| formula | symmetry | case | method | remark | surface energy σ [J m-2] |
|---|---|---|---|---|---|
| Nb4W3 | Cm, no. 8 | (010) surface, film 8.0 angstroms in thickness | DFT (PBEsol) | - | 3.38 |
| SrAu2Ge2 | P4/nmm, no. 129 | (110) surface, film 4.4 angstroms in thickness | DFT (PBEsol) | - | 0.83 |
| ordered Mg0.5Zn0.5S0.5Se0.5 | R3m, no. 160 | (11-20) surface, film 8.0 angstroms in thickness | r2SCAN meta-GGA | - | 0.55 |
| orthorhombic YFeO3 | Pnma | (100) surface, 5.5 Å film | r2SCAN meta-GGA | doubtful: it includes the strain energy of another functional's geometry | 1.18 |
| Rb2Cd2SSe2 | C2/m, no. 12 | (110) surface, film 12.2 angstroms in thickness | AM05 | doubtful: it includes the strain energy of another functional's geometry | 0.29 |
| TbB12 (terbium dodecaboride) | Fm-3m, no. 225 | (001) surface, film 7.4 angstroms in thickness | HISS | doubtful: it includes the strain energy of another functional's geometry | 3.44 |
| ZnVO3 | Pnma | (100) surface, 10.2 Å film | r2SCAN meta-GGA | - | 0.88 |
| Mo2CrRuN4 | P-3m1, no. 164 | (10-10) surface, film 9.7 angstroms in thickness | HISS | doubtful: it includes the strain energy of another functional's geometry | 0.99 |
| V5Mo2 | C2/m | (100) surface, 13.4 Å film | vdW-DF2 | doubtful: it includes the strain energy of another functional's geometry | 2.47 |
| Hf2Au3 | I4/mmm, no. 139 | (110) surface, film 9.8 angstroms in thickness | DFT (PBEsol) | - | 1.47 |
| Nb5Cr | Cmmm | (010) surface, 20.0 Å film | DFT (PBEsol) | - | 2.27 |
| PbCd2Se3 | C2/c, no. 15 | (010) surface, film 18.5 angstroms in thickness | TM | doubtful: it includes the strain energy of another functional's geometry | 0.44 |
| Ti3Mo2Pt | P4/mmm, no. 123 | (110) surface, film 4.4 angstroms in thickness | HSE06 hybrid DFT | doubtful: it includes the strain energy of another functional's geometry | 2.37 |
| ordered Ti2Ga0.5Al0.5N | P-6m2, no. 187 | (11-20) surface, film 7.4 angstroms in thickness | DFT-LDA | doubtful: it includes the strain energy of another functional's geometry | 2.68 |
| LaCoSb2 | P4/nmm | (101) surface, 11.9 Å film | MACE-MPA-0 (machine-learned potential) | - | 0.60 |
| Ti4AuC2As | P-6m2, no. 187 | (11-20) surface, film 7.7 angstroms in thickness | r2SCAN+SOC | doubtful: it includes the strain energy of another functional's geometry | 2.03 |